Calculated properties

We ran optB88-vdW//rev-vdW-DF2 on breakdown of CCC already adsorbed on Si-terminated Mo<sub>3</sub>Si(110) into C2* and adsorbed C (remark: not checked against measurements) and found that its energy of reaction with all species adsorbed separately is 0.37 eV.

We ran RPBE//rev-vdW-DF2 on loss of one F atom from adsorbed SiF<sub>2</sub> to the surface, forming SiF* and F*, on Si-terminated TaSi<sub>2</sub>(10-12) (remark: not checked against measurements) and found that its energy of reaction with all species adsorbed separately is -0.13 eV.

When the ligand transfer O* + BF3 → O-BF2* + F*, which hands F to a top In atom (originally bonded to 5 O) on clean In<sub>2</sub>O<sub>3</sub>(111), bixbyite (D5_3) structure (cell area 1.78 nm²) is calculated with ωB97M-V//r2SCAN+rVV10 (remark: not checked against measurements; the ligand ends on another atom), the reaction energy relative to the separated reactants is -1.72 eV.

When Ni(CH<sub>2</sub>CHCH<sub>2</sub>)<sub>2</sub>* → Ni(CH<sub>2</sub>CHCH<sub>2</sub>)* + CH<sub>2</sub>CHCH<sub>2</sub>* on Si-terminated NiSi<sub>2</sub>(111) is calculated with optB88-vdW//rev-vdW-DF2 (remark: this method puts whole depositions too far uphill), the energy of reaction with all species adsorbed separately is -0.49 eV.